Computed values

Task: estimate the PBE+D3(BJ) result for rhombohedral BiI3 (R-3).
Answer: unit-cell parameter a 7.525 Å, length of lattice vector c 20.64 Å, crystallographic density Dx 5.806 g cm⁻³, average nearest-neighbor distance 3.089 Å and mean separation ⟨d⟩ between bismuth and its 6 closest neighbors 3.096 Å
Experimentally, BiI3 (R-3) has a = 7.519, c = 20.721 Å (single crystal, 298 K) and a density of 5.8 g/cm³ (hexagonal, 298 K).

Task: estimate the DFT-PBEsol result for Cs₄Li₂InGaCl₁₂ (#139).
Answer: V/N 27 A^3/atom

Q: What does DFT-PBEsol give for Hf₃Ge₃N₈ (#146)?
A: The unit-cell parameter a is 9.975 Å and the length of lattice vector c is 6.423 Å.

Task: estimate the DFT-PBEsol result for chalcopyrite CuInS2 (I-42d).
Answer: unit-cell parameter a 5.481 Å and length of lattice vector c 11.02 Å
Experimentally, CuInS2 (I-42d) has a = 5.528, c = 11.08 Å (chalcopyrite, 298 K).